[HSE] ordered Ga0.125Al0.875N [Cm, monoclinic], Si at the Ga position (Si_Ga), ordered alloy (remark: this method missed its lab check): most positive stable charge = 1 e, lowest stable charge state = 0.00 e
[r2SCAN with HSE06 band edges] Al3YN4 [Cm, monoclinic], Mg at the Al position (Mg_Al), ordered alloy, Wyckoff position 2a, coordinated by 4 N at an average distance of 1.95 Å (remark: a further charge may be stable; this method missed its lab check): most positive stable charge = 1 e, lowest stable charge state = -1 e
[r2SCAN with HSE06 band edges] wurtzite InN [P63mc], C on In's site (remark: a further charge may be stable; this method missed its lab check): most positive stable charge = 1 e, lowest stable charge state = 0.00 e
[r2SCAN with HSE06 band edges] zinc-blende BP [F-43m], Be on B's site (remark: this method missed its lab check): most positive stable charge = 0.00 e, lowest stable charge state = -1 e
[r2SCAN+rVV10 with HSE06 band edges] hexagonal CdS, As at the Cd position (As_Cd) (remark: a charge may not be stable): most positive stable charge = 3 e
[HSE] ZrSiO4 [I4_1/amd, tetragonal], La at the Si position (La_Si) (remark: a further charge may be stable; not checked against measurements): most positive stable charge = 3 e, lowest stable charge state = -1 e
[DD-RSH-CAM] 2H-WSe2 [P63/mmc], Sb on W's site (remark: this method missed its lab check): most positive stable charge = 0.00 e
[DD-RSH-CAM] α-BeO, Mo at the Be position (Mo_Be) (remark: a further charge may be stable; the carriers may be the host's own; a charge may not be stable): most positive stable charge = 4 e
[DD-RSH-CAM] HfZrO4 [P-1], interstitial Li, an ordered alloy (remark: a lower state may be missing; the carriers may be the host's own; a further charge may be stable; this method missed its lab check): most positive stable charge = 1 e, lowest stable charge state = 0.00 e
[DD-RSH-CAM] monoclinic ZrO2 [P21/c], interstitial K (remark: a lower state may be missing; the carriers may be the host's own; a further charge may be stable; this method missed its lab check): most positive stable charge = 1 e, lowest stable charge state = 0.00 e
[DD-RSH-CAM] α-Sb2Te3, C interstitial (C_i) (remark: a lower state may be missing; this method missed its lab check): most positive stable charge = 0.00 e, lowest stable charge state = -2 e
[dielectric-dependent range-separated hybrid r2SCAN] Ni interstitial within a freestanding 1T-SnS2 monolayer (remark: a further charge may be stable): stable charge state, max. = 2 e, most negative stable charge state = 0.00 e
[r2SCAN+rVV10 with HSE06 band edges] 2H-WS2 [P63/mmc], P on W's site (remark: a further charge may be stable; this method missed its lab check): most positive stable charge = 0.00 e, lowest stable charge state = -1 e
[r2SCAN with HSE06 band edges] HfSiO4 [I4_1/amd, tetragonal], Zr at the Hf position (Zr_Hf): most positive stable charge = 0.00 e, lowest stable charge state = -1 e
[DD-RSH-CAM] alpha-GeSe [Pnma], Sn on Se's site (remark: a further charge may be stable): most positive stable charge = 0.00 e, lowest stable charge state = -2 e
[r2SCAN with HSE06 band edges] monoclinic Ga2O3, Ar interstitial (Ar_i) (remark: the carriers may be the host's own; a lower state may be missing; the guest may have taken a host atom's site): most positive stable charge = 2 e
[DD-RSH-CAM] alpha-Al2O3, La at the Al position (La_Al): most positive stable charge = 4 e, lowest stable charge state = 0.00 e
[HSE] romarchite (SnO), F at the O position (F_O) (remark: this method missed its lab check): most positive stable charge = 1 e, lowest stable charge state = 0.00 e
[r2SCAN with HSE06 band edges] B20 RuSi, Br at the Si position (Br_Si) (remark: a further charge may be stable; this method missed its lab check): most positive stable charge = 1 e, lowest stable charge state = 0.00 e
[r2SCAN+rVV10 with HSE06 band edges] zinc-blende InAs [F-43m, cubic], Pt at the In position (Pt_In) (remark: this method missed its lab check): most positive stable charge = 1 e, lowest stable charge state = 0.00 e
[r2SCAN with HSE06 band edges] c-BN, Zr at the B position (Zr_B) (remark: this method missed its lab check): most positive stable charge = 1 e, lowest stable charge state = 0.00 e
[DD-RSH-CAM] CuAu-ordered GaAlAs2 [P-4m2], S on As's site, an ordered alloy (remark: this method missed its lab check): most positive stable charge = 1 e, lowest stable charge state = 0.00 e
[DD-RSH-CAM] baddeleyite-type HfO2, B interstitial (B_i) (remark: a lower state may be missing; a further charge may be stable; this method missed its lab check): most positive stable charge = 3 e, lowest stable charge state = -1 e
[r2SCAN with HSE06 band edges] tetragonal BaTiO3 [P4mm], Mg on Ti's site (remark: the perfect host is probably unstable at 0 K): most positive stable charge = 0.00 e, lowest stable charge state = -2 e